When amorphous In-Ga-O with In:Ga = 1:1 (defect-free) is calculated with HSE06 on r²SCAN geometries (remark: such values missed their lab check; a learned potential made the glass), the mean size of the quadrupole coupling C_Q of ⁷¹Ga, highest of 8 quenched samples is 18.2 MHz and the 1σ scatter of the mean quadrupole coupling constant magnitude C_Q of ⁷¹Ga over 8 quenched samples is 0.9 MHz. When the 48 Ga atoms in amorphous In-Ga-O with In:Ga = 1:2 (defect-free, quenched sample 5) is calculated with HSE06 on r²SCAN geometries (remark: such values missed their lab check; a learned potential made the glass), the mean absolute ⁷¹Ga quadrupolar coupling constant C_Q over all sites is 16.4 MHz, the mean absolute ⁷¹Ga C_Q of the 21 GaO4 sites is 17.2 MHz and the mean absolute ⁷¹Ga C_Q of the 27 GaO5 sites is 15.8 MHz.